Computed values

OsSi [Pm-3m, no. 221], native Si interstitial, most favourable hollow-site position identified, excluding dumbbell configurations by RPBE + dilute-defect thermodynamics (remark: not checked against measurements; uses lower magnetic states in which it wasn't relaxed) -> effective (Arrhenius) formation energy at 300 °C (stoichiometric crystal) 6.07 eV, effective (Arrhenius) formation energy at 300 °C (0.2 at.% excess Os) 7.04 eV, effective (Arrhenius) formation energy at 300 °C (0.2 at.% excess Si) 5.11 eV
TaSi2 [P6_222, no. 180], Si on the Ta site by r2SCAN + dilute-defect thermodynamics (remark: not checked against measurements) -> effective (Arrhenius) formation energy at 300 °C (stoichiometric crystal) 3.40 eV, effective (Arrhenius) formation energy at 300 °C (0.2 at.% excess Si) 0.40 eV, effective (Arrhenius) formation energy at 300 °C (0.2 at.% excess Ta) 6.79 eV
LuSi [Cmcm, no. 63], native Si interstitial, most favourable hollow-site position identified, excluding dumbbell configurations by PBEsol + dilute-defect thermodynamics (remark: not checked against measurements) -> effective (Arrhenius) formation energy at 300 °C (stoichiometric crystal) 3.11 eV, effective (Arrhenius) formation energy at 300 °C (0.2 at.% excess Lu) 5.38 eV, effective (Arrhenius) formation energy at 300 °C (0.2 at.% excess Si) 1.84 eV
Al3Ni [Pnma], Al on Ni's site paired with interstitial Ni, lowest such form found by PBEsol + dilute-defect thermodynamics (remark: not checked against measurements) -> effective (Arrhenius) formation energy at 300 °C (stoichiometric crystal) 2.00 eV, effective (Arrhenius) formation energy at 300 °C (0.2 at.% excess Al) 1.65 eV, effective (Arrhenius) formation energy at 300 °C (0.2 at.% excess Ni) 2.27 eV
IrAl [Pm-3m, no. 221], native Al interstitial, Al-Al split interstitial at an Al site, axis close to ⟨01-1⟩ by PBEsol + dilute-defect thermodynamics (remark: not checked against measurements; pairs of vacancies form at almost no cost in this crystal) -> effective (Arrhenius) formation energy at 300 °C (stoichiometric crystal) 8.72 eV, effective (Arrhenius) formation energy at 300 °C (0.2 at.% excess Al) 8.61 eV, effective (Arrhenius) formation energy at 300 °C (0.2 at.% excess Ir) 8.83 eV
RhAl [Pm-3m, no. 221], vacant Al site by PBEsol + dilute-defect thermodynamics (remark: the same calculation in r2SCAN missed its lab check on diffusion in compounds) -> effective (Arrhenius) formation energy at 300 °C (stoichiometric crystal) 0.93 eV, effective (Arrhenius) formation energy at 300 °C (0.2 at.% excess Al) 1.87 eV, effective (Arrhenius) formation energy at 300 °C (0.2 at.% excess Rh) -0.03 eV
Al2Ti [Cmmm], Al vacancy, site of multiplicity 4 and symmetry m2m, with the a axis shorter than b by PBEsol + dilute-defect thermodynamics (remark: the same calculation in r2SCAN missed its lab check on diffusion in compounds) -> effective (Arrhenius) formation energy at 300 °C (stoichiometric crystal) 2.32 eV, effective (Arrhenius) formation energy at 300 °C (0.2 at.% excess Al) 2.69 eV, effective (Arrhenius) formation energy at 300 °C (0.2 at.% excess Ti) 1.94 eV
CaSi2 [R-3m, no. 166], vacant Si site, site symmetry 3m, multiplicity 6, most stable structure found by RPBE + dilute-defect thermodynamics (remark: the same calculation in r2SCAN missed its lab check on diffusion in compounds) -> effective (Arrhenius) formation energy at 300 °C (stoichiometric crystal) 0.81 eV, effective (Arrhenius) formation energy at 300 °C (0.2 at.% excess Ca) 0.00 eV, effective (Arrhenius) formation energy at 300 °C (0.2 at.% excess Si) 1.22 eV
Re2Al [I4/mmm, no. 139], Al on the Re site by r2SCAN + dilute-defect thermodynamics (remark: not checked against measurements) -> effective (Arrhenius) formation energy at 300 °C (stoichiometric crystal) 1.39 eV, effective (Arrhenius) formation energy at 300 °C (0.2 at.% excess Al) 0.00 eV, effective (Arrhenius) formation energy at 300 °C (0.2 at.% excess Re) 2.77 eV
Ni5Al3 [Cmmm], Ni on Al's site, site of multiplicity 2 and symmetry mmm, with the a axis shorter than b by r2SCAN + dilute-defect thermodynamics (remark: not checked against measurements) -> effective (Arrhenius) formation energy at 300 °C (stoichiometric crystal) 0.43 eV, effective (Arrhenius) formation energy at 300 °C (0.2 at.% excess Al) 0.86 eV, effective (Arrhenius) formation energy at 300 °C (0.2 at.% excess Ni) 0.00 eV
Pt2Al3 [P-3m1], Al vacancy, site of multiplicity 2 and symmetry 3m. by RPBE + dilute-defect thermodynamics (remark: the same calculation in r2SCAN missed its lab check on diffusion in compounds) -> effective (Arrhenius) formation energy at 300 °C (stoichiometric crystal) 1.85 eV, effective (Arrhenius) formation energy at 300 °C (0.2 at.% excess Al) 2.49 eV, effective (Arrhenius) formation energy at 300 °C (0.2 at.% excess Pt) 0.94 eV
Al2Lu [Fd-3m, no. 227], native Al interstitial, Al-Al split interstitial at an Al site, axis close to ⟨10-1⟩ by PBEsol + dilute-defect thermodynamics (remark: not checked against measurements) -> effective (Arrhenius) formation energy at 300 °C (stoichiometric crystal) 3.96 eV, effective (Arrhenius) formation energy at 300 °C (0.2 at.% excess Al) 3.46 eV, effective (Arrhenius) formation energy at 300 °C (0.2 at.% excess Lu) 4.46 eV
Al3Nb [I4/mmm], interstitial Nb, in an open site, not as a dumbbell, lowest such form found, D022 structure by PBEsol + dilute-defect thermodynamics (remark: not checked against measurements) -> effective (Arrhenius) formation energy at 300 °C (stoichiometric crystal) 7.02 eV, effective (Arrhenius) formation energy at 300 °C (0.2 at.% excess Al) 8.76 eV, effective (Arrhenius) formation energy at 300 °C (0.2 at.% excess Nb) 5.72 eV
Pd2Al3 [P-3m1, no. 164], Pd on the Al site, Wyckoff site with 1 equivalent positions per conventional cell, oriented site-symmetry symbol -3m. by RPBE + dilute-defect thermodynamics (remark: not checked against measurements) -> effective (Arrhenius) formation energy at 300 °C (stoichiometric crystal) 2.62 eV, effective (Arrhenius) formation energy at 300 °C (0.2 at.% excess Al) 3.12 eV, effective (Arrhenius) formation energy at 300 °C (0.2 at.% excess Pd) 1.79 eV
Al3Zr [Pm-3m, no. 221], native Zr interstitial, most favourable hollow-site position identified, excluding dumbbell configurations by RPBE + dilute-defect thermodynamics (remark: not checked against measurements) -> effective (Arrhenius) formation energy at 300 °C (stoichiometric crystal) 3.15 eV, effective (Arrhenius) formation energy at 300 °C (0.2 at.% excess Al) 3.73 eV, effective (Arrhenius) formation energy at 300 °C (0.2 at.% excess Zr) 2.57 eV
Al3V [I4/mmm, no. 139], vanadium on the Al site, DO22 phase, 4-fold site with -4m2 symmetry by RPBE + dilute-defect thermodynamics (remark: not checked against measurements) -> effective (Arrhenius) formation energy at 300 °C (stoichiometric crystal) 1.45 eV, effective (Arrhenius) formation energy at 300 °C (0.2 at.% excess Al) 3.01 eV, effective (Arrhenius) formation energy at 300 °C (0.2 at.% excess V) 0.28 eV